DFT results

According to harmonic transition-state theory on optB88-vdW//rev-vdW-DF2, the reaction ring-C6* → chain-C6* on Ni-terminated δ-Ni2Si(100) (axes b < a < c) (chain-C6: a chain of bare carbon atoms, ring-C6: a ring of bare carbon atoms) (remark: the same calculation in rev-vdW-DF2 missed its lab check on barriers) has a 200 °C forward rate constant, log10(k/s⁻¹) of 10.5, a 300 °C forward rate constant, log10(k/s⁻¹) of 11.0, a 400 °C forward rate constant, log10(k/s⁻¹) of 11.3 and a log10 of the reverse rate constant in s⁻¹ at 300 °C of -5.3.